Within DFT (PBEsol), the (110) surface of B2 AlPt in Pm-3m (6.5 Å film) is found to have an electronic DOS in a window of about ±0.2 eV centered on the Fermi energy of 0.418 states/eV per atom.
Ti3NiSi4 in Pm was studied in DFT (PBE), where its electronic DOS in a window of about ±0.4 eV centered on the Fermi energy equals 0.516 states/eV per atom.
the (1 0 0) gamma-CuTi-type TiAg surface (10.1-Å-thick slab) was studied in EAM (force field), where its specific surface energy equals 1.30 J/m².
Within rev-vdW-DF2, a nanosheet of SnBiSbTe4 in C2/m (number of layers: 2) is found to have an average distance from each atom to its closest neighbor of 3.077 Å, a thickness t measured between outermost atomic centres of 25.19 Å and a mean interlayer d-spacing of 13.95 Å.
A (010)-oriented film of Sn2GeSi (slab thickness of about 8 Å, indexed in the ordered cell, Ge atoms nearest the surface replaced with Pb) was studied in DFT (LDA), where its electronic DOS in a window of about ±0.2 eV centered on the Fermi energy equals 0.466 states/eV per atom.
Within DFT (PBE), the (0 1 0) SiGe surface in Imm2 (slab thickness 12.9 Å, H-passivated) is found to have a conduction band minimum below the vacuum level of 3.83 eV.
Within DFT (PBE), Ni3PtGe2Si2 in Pm is found to have a mass per unit volume of 8.613 g/cm^3, an average distance from each atom to its closest neighbor of 2.346 Å, a unit cell dimension a of 5.388 Å, a unit-cell edge length b of 3.482 Å, a unit-cell parameter c of 5.885 Å and a ∠(a, c) of the conventional cell of 90.13 °.
Within PET-MAD-S 1.6 (machine-learned potential), SnGe in P63mc is found to have an elastic constant C44 of 23.17 GPa, a Hill-averaged Poisson ratio of 0.272, a polycrystalline longitudinal sound velocity of 3.996 km/s, a transverse wave speed c_T in a polycrystalline solid of 2.236 km/s and a Debye temperature from elastic constants of 241.0 K.